Formula; Symmetry; Case; Method; Remark; Result
chromium nitride; Immm; -; r2SCAN with spin–orbit coupling; -; m_orb(Cr) for M ∥ c -0.019 Bohr magnetons
CuPtIrHf; Pmmm; 193Ir Mössbauer spectrum; DFT (r2SCAN); -; "iridium quadrupole splitting Δ 3.15 mm/s; iridium electric field gradient (Vzz) 18.9 ×10²¹ V/m²; Ir quadrupolar asymmetry parameter ηQ 0.71"
Ga2InN3; Cmc21; nitrogen self-interstitial; r2SCAN with HSE06 band edges; further charges may be stable; "ZPL energy for electron capture by the +2 charge state 1.68 eV; Franck–Condon shift for electron capture at charge +2 0.69 eV; mean phonon energy ħω for electron capture at q = +2 117 meV; classical CC-diagram barrier to nonradiative electron trapping by a defect of charge +2 0.35 eV; photoluminescence peak energy for radiative recombination of a conduction-band electron with the defect in charge state +2 0.99 eV; emission linewidth at 300 K for electron capture by the +2 charge state 0.67 eV"
amorphous Cu60Al24Zr16; -; -; DFT (r2SCAN); "a learned potential made the glass; the density missed its lab check"; "Young's modulus of elasticity 96.231 GPa; mean coordination by solid-angle shells 12.090; mean bond length by solid-angle shells 2.712 Å"
Nb2Sr4O9; P63/m; tungsten substituting for niobium, growth conditions giving the lowest defect formation energy; r2SCAN with HSE06 band edges; -; energy of defect formation with the Fermi level at the gap centre -0.51 eV
amorphous Sb59Te41; -; -; r2SCAN with HSE06's shift; "a learned potential made the glass; this method failed a lab check: Tauc gap, between like materials"; computed Tauc gap 0.445 eV
IrAg2CaF8; P2/m; -; DFT (r2SCAN); -; "iridium electric field gradient (Vzz) -7.50 ×10²¹ V/m²; Ir quadrupolar asymmetry parameter ηQ 0.97; magnitude of CQ(Ir) 148 MHz; highest Ir NQR frequency 84.8 MHz"
orthorhombic vanadium pentoxide; Pmmn; oxygen vacancy, 4e site (0.25, 0.1, 0.49); DD-RSH-CAM; further charges may be stable; trap level Et − Ev (+1/+2) 1.88 eV
PdK2C2; P-3m1; at a temperature of 300 K; DFT (r2SCAN); -; "median phonon MFP for thermal transport 15 nm; median lifetime of heat-carrying phonons 5.0 ps"
Ir4CaB4; P42/nmc; -; DFT (r2SCAN); -; "magnitude of CQ(Ir) 208 MHz; highest Ir NQR frequency 113 MHz; B quadrupolar asymmetry parameter ηQ 0.37"
Hf2CoLaN4; Cmcm; -; r2SCAN with spin–orbit coupling; -; "magnetocrystalline anisotropy constant 0.58 MJ/m³; E_MAE 0.36 meV per magnetic atom; μ₀H_a 6.1 T; magnetic hardness parameter 3.60; theoretical (BH)_max 11 kJ/m³"
Zn3AuCu2; Cmmm; 197Au Mössbauer spectrum; DFT (r2SCAN); -; "gold quadrupole splitting Δ 0.97 mm/s; gold electric field gradient (Vzz) 9.13 ×10²¹ V/m²; Au quadrupolar asymmetry parameter ηQ 0.10"
OsNi3Ce2; R-3m; -; DFT (r2SCAN); -; "osmium electric field gradient (Vzz) -33.5 ×10²¹ V/m²; Os quadrupolar asymmetry parameter ηQ 0.00"
InIrGe; P4/nmm; 193Ir Mössbauer spectrum; DFT (r2SCAN); -; "iridium quadrupole splitting Δ 0.25 mm/s; iridium electric field gradient (Vzz) 1.60 ×10²¹ V/m²; Ir quadrupolar asymmetry parameter ηQ 0.00"
FeMn3As4; P2/m; -; r2SCAN with spin–orbit coupling; -; m_orb(Fe) for M ∥ [0.20 0 1] 0.073 Bohr magnetons
SrMg2AuSi; I4mm; 197Au Mössbauer spectrum; DFT (r2SCAN); -; "gold quadrupole splitting Δ -2.69 mm/s; gold electric field gradient (Vzz) -25.3 ×10²¹ V/m²; Au quadrupolar asymmetry parameter ηQ 0.00"
AlPtSr; P213; -; DFT (r2SCAN); -; "platinum electric field gradient (Vzz) 24.0 ×10²¹ V/m²; Pt quadrupolar asymmetry parameter ηQ 0.00"
ScZrPt2Zn2; P-3m1; -; DFT (r2SCAN); -; "platinum electric field gradient (Vzz) 40.6 ×10²¹ V/m²; Pt quadrupolar asymmetry parameter ηQ 0.00"
Fe2TiB2; I4/mmm; -; r2SCAN with spin–orbit coupling; -; "Ti orbital magnetic moment (spin quantization axis along a) -0.014 Bohr magnetons; Fe orbital magnetic moment (spin quantization axis along a) 0.039 Bohr magnetons"
CuSr2Si; Amm2; -; DFT (r2SCAN); -; "E above hull 54 meV/atom; cohesive energy 3.34 eV/atom; electronic density of states at the Fermi level N(EF) 0.45 per eV per atom; band-structure Sommerfeld coefficient γ_band 4.24 mJ/(mol K²); ρ 3.93 g/cm3"
4H-SiC covered by amorphous Al0.7Ba0.3O1.35; -; -; DFT (r2SCAN); a learned potential made the glass; "density of the dielectric 3.769 g/cm3; relative permittivity of the insulating film at optical frequencies 2.792"
cubic NbO(110) on top of rhombohedral GeTe(11-20); -; -; r2SCAN+rVV10 with HSE06 band edges; this method failed a lab check: a barrier's change between two metals on one substrate; "Schottky barrier Φn 0.14 eV; Schottky barrier Φp 0.46 eV"
InCd2AgS4; I-42m; manganese substituting for indium, growth conditions giving the lowest defect formation energy; r2SCAN+rVV10 with HSE06 band edges; -; energy of defect formation with the Fermi level at the gap centre 0.66 eV
UPm2Tl2S6; C2/m; -; r2SCAN+rVV10; 4f levels left out; DFT+SOC formation energy -1.661 eV/atom